Computed values

MACE-MPA-0 (machine-learned potential) run on Ru₃PtNi₃Ge₄ (P3m1) finished: lowest optical phonon at the zone centre (negative if imaginary) = 48.77 cm⁻¹
GGA-PBEsol run on TaAl (P4/mmm) finished: lowest optical phonon at the zone centre (negative if imaginary) = 218.4 cm⁻¹